First-principles data

Crystal, Symmetry, Case, Functional, Result
Bi₂TiZn, "P3m1, trigonal", biaxially strained by +1.2% in the (0001) plane, PBE, "total energy per atom referenced to zero strain 1.417 meV/atom; average in-plane normal stress (+ tensile, − compressive) 0.653 GPa"
Ni₆CoMn, "P4/mmm, tetragonal", biaxially strained by -0.8% in the (001) plane, PET-OMat-S (machine-learned potential), "total energy per atom referenced to zero strain 1.050 meV/atom; average in-plane normal stress (+ tensile, − compressive) -1.936 GPa"
ordered PbS₀.₇₅Se₀.₁₂₅Te₀.₁₂₅, "R3̄m, rhombohedral", -0.5% uniaxial strain parallel to [0001], WC, total energy per atom referenced to zero strain 0.108 meV/atom; longitudinal stress in uniaxial tension (+) or compression (−) -0.253 GPa
PdCo, "P3m1, trigonal", "ε = +1.5% along [11̄00], all other strain components zero", EAM (force field), total energy per atom referenced to zero strain 2.505 meV/atom; longitudinal stress in uniaxial tension (+) or compression (−) 4.003 GPa
w-BN, P63mc, +0.5% uniaxial strain along [0001], PBE, total energy per atom referenced to zero strain 0.461 meV/atom; longitudinal stress in uniaxial tension (+) or compression (−) 4.903 GPa
ordered Sn₀.₅Ge₀.₃Si₀.₂, "Cm, monoclinic", biaxially strained by +0.5% in the (001) plane, GFN1-xTB (tight binding), "total energy per atom referenced to zero strain 0.404 meV/atom; average in-plane normal stress (+ tensile, − compressive) 0.464 GPa"
HfSiO₄, "P2₁, monoclinic", biaxially strained by -2% in the (001) plane, PBEsol, "total energy per atom referenced to zero strain 1.289 meV/atom; average in-plane normal stress (+ tensile, − compressive) -0.490 GPa"
MgNi2O3, P-3m1, "-3% biaxial strain in the (0001) plane, other dimensions held", PET-OMat-S (machine-learned potential), "total energy per atom referenced to zero strain 22.89 meV/atom; average in-plane normal stress (+ tensile, − compressive) -13.89 GPa"